Calculations on Ge2HfTi2Zr [P2_1/m, No. 11] (superlattice period 2 + 2) with PBEsol yield a cell volume per atom of 17 A^3/atom.
Calculations on HfZrNi2Si2Ge2 [Pm] (2 + 2 superlattice) with r2SCAN+rVV10 yield a density of states N(E) averaged over approximately EF ± 0.4 eV of 0.585 states/eV per atom.
Calculations on Fe6GeSi [P-4m2, No. 115] (superlattice period 2 + 2) with LDA yield a bulk modulus B of 215 GPa.
Calculations on LiNaNb2Se6 [Amm2] with PBEsol yield an orientationally averaged effective hole mass (harmonic average) of 0.644 m_0.
With GAM, we obtain for CoInNiPdSb [Pmm2, No. 25] (superlattice period 1 + 1) a net magnetic moment μ of 0.2 μB/atom.
Calculations on C2TaZr [R-3m, No. 166] (superlattice period 1 + 1) with PBEsol yield a cell volume per atom of 12 A^3/atom.
With PET-OMAD-S+D3(BJ) (machine-learned potential), we obtain for SrCaMo2O8 [I-4] (1 + 1 superlattice) a ΘD (elastic) of 393.7 K.
With r²SCAN, we obtain for Cr5Ge [Cmmm] a cell volume per atom of 12 A^3/atom.
Calculations on B1 lead(II) sulfide with LDA yield a polycrystalline longitudinal sound velocity of 3.740 km/s, an isotropic aggregate VS of 2.091 km/s and a ΘD (elastic) of 237.3 K. In the lab, it shows a longitudinal speed of sound of 3460 m/s (NaCl type), a transverse speed of sound of 1900 m/s (300 K, ultrasonic pulse-echo) and a Debye temperature of 227 K (cubic, single crystal).
With r²SCAN, we obtain for Ce2IrPtSi2 [Imm2, No. 44] (superlattice period 1 + 1) a crystal density of 9.771 g/cm3, an average nearest-neighbour interatomic distance of 2.635 Å, a lattice parameter along the a axis of 4.091 Å, a b of 4.125 Å, a lattice parameter c of 14.58 Å and a mean Pt–neighbor distance (3 nearest neighbors) of 2.405 Å.
Calculations on AlGaNb2Ta2 [P-3m1, No. 164] (superlattice period 2 + 2) with PBEsol yield a calculated Eg of 0.0 eV.
With PET-OMat-S (machine-learned potential), we obtain for CdCoMgNd2 [P4/mmm, No. 123] a polycrystalline shear modulus in the Voigt-Reuss-Hill approximation of 15.80 GPa, a VRH Young's modulus of 42.36 GPa, an elastic stiffness coefficient c11 of 81.89 GPa, an elastic stiffness coefficient c12 of 31.35 GPa, an elastic stiffness coefficient c13 of 21.97 GPa and an elastic stiffness coefficient c33 of 84.11 GPa.
Calculations on Mo3Nb2Ti [Cmmm, No. 65] with LDA yield a density of states N(E) averaged over approximately EF ± 0.4 eV of 1.059 states/eV per atom.
With vdW-DF-C09, we obtain for AgIr2Mo4Pt [Pmm2, No. 25] (remark: doubtful: it includes the strain energy of another functional's geometry) a formation energy of -0.1 eV atom⁻¹.
Calculations on Al2Fe4HfTi [P4/mmm, No. 123] (superlattice period 1 + 1) with PBEsol+DMFT yield a largest lasting magnetic moment of any d shell in the paramagnetic regime of 0.452 μ_B, a largest equal-time local magnetic moment of any d shell of 1.721 μ_B and an effective mass enhancement of 1.549.
With r²SCAN, we obtain for In2SeTe [R3m, No. 160] a formation energy of -0.4 eV atom⁻¹.